DFT results

Cr2 Nb1 Ta2 Ti3 W8 (Pm, #6); r²SCAN; average volume per atom: 15.7 Å3/atom
Zr2Ta2MoC5 (Imm2); PBEsol; average volume per atom: 11.4 Å3/atom